Within ωB97M-V/SMD//B3LYP-D4 with no outer waters, the [MoO₂(C₉H₆NO)(OH)(H₂O)] species in an aqueous medium (distorted octahedral, singlet, ligand bound by 1 phenolic O and 1 ring N; ligand, in any protonation state: 8-hydroxyquinolinate) is found to have a Wiberg bond order from Mo to the ligand's phenolic O of 0.58, a Wiberg bond index between Mo and the ring N of the ligand of 0.27, a lowest Mo–oxo Wiberg bond index of 1.67, a greatest Wiberg BO of any Mo–oxo bond of 1.74, a WBI(Mo–OH) of 0.77 and a Mo–O(H2O) WBI of 0.15.